{"compound": "Pd3Te", "space_group": "I-4", "method": "r2SCAN meta-GGA", "volume [Å³/atom]": 17.4}
{"compound": "ThAl4Si2(131) slab", "space_group": "Cmmm", "method": "r2SCAN meta-GGA", "work function [eV]": 3.99}
{"compound": "AgZn2InTe4", "space_group": "I-4", "method": "r²SCAN+rVV10", "shear modulus [GPa]": 19, "Young's modulus [GPa]": 50}
{"compound": "NaRu2O4", "space_group": "Pnma", "method": "r2SCAN meta-GGA", "bulk modulus [GPa]": 174}
{"compound": "Hf4N5", "space_group": "I4/m", "method": "Ziman's formula (on r²SCAN's electron-phonon coupling, with PBEsol's spin-orbit correction)", "rise of the phonon-limited resistivity with temperature at 300 K in r2SCAN, with any correction for spin-orbit coupling [% per K]": 0.408}
{"compound": "Mn5Ge", "space_group": "Cmmm", "method": "r2SCAN meta-GGA", "remark": "the magnetic order is undecided", "largest atomic moment [μB]": 3.72, "magnetisation [T]": 0.33, "size of the spin polarisation at Fermi level [%]": 2}
{"compound": "γ-CsPbI3", "space_group": "Pnma", "method": "Meep, on r²SCAN+rVV10 with the gap of HSE06", "wire-grid extinction ratio at 248 nm [dB]": 11.2, "wire-grid transmittance at 248 nm [%]": 45}
{"compound": "Zr5Si3", "space_group": "I4/mcm", "method": "r²SCAN, from the Fermi surface", "mean plasma frequency [eV]": 2.65}
{"compound": "FeTiTe", "space_group": "F-43m", "method": "Boltzmann equation in r²SCAN", "share of the lattice thermal conductivity that is tunnelling between modes at 300 K by the Boltzmann equation in r2SCAN [%]": 0.48, "ratio of the best direction's lattice thermal conductivity to the worst's at 300 K by the Boltzmann equation in r2SCAN": 1.00, "lattice thermal conductivity in its worst direction at 300 K by the Boltzmann equation in r2SCAN [W/(m K)]": 24.17, "mean width of the phonons, as a share of their frequency, at 300 K by the Boltzmann equation in r2SCAN [%]": 0.42, "mean lattice thermal conductivity in r2SCAN at 300 K [W/(m K)]": 24.17}
{"compound": "Hg4BeIn2Te8", "space_group": "I-4m2", "method": "r²SCAN+rVV10", "formation energy [eV/atom]": -0.29}
{"compound": "Ruddlesden–Popper Sr3Ti2O7", "space_group": "I4/mmm", "method": "r²SCAN+U", "lattice thermal conductivity along a at 300 K by the Boltzmann equation in r2SCAN+U [W/(m K)]": 6.07, "lattice thermal conductivity along b at 300 K by the Boltzmann equation in r2SCAN+U [W/(m K)]": 6.07, "lattice thermal conductivity along c at 300 K by the Boltzmann equation in r2SCAN+U [W/(m K)]": 3.22, "lattice thermal conductivity in its best direction at 300 K by the Boltzmann equation in r2SCAN+U [W/(m K)]": 6.07, "free path beyond which half of the heat is carried at 300 K by the Boltzmann equation in r2SCAN+U [nm]": 3.6, "mean lattice thermal conductivity with one isotope of each element at 300 K by the Boltzmann equation in r2SCAN+U [W/(m K)]": 5.13}
{"compound": "ScNbGe", "space_group": "I4/mmm", "method": "DFT (PBEsol)", "formation energy [eV/atom]": -0.69}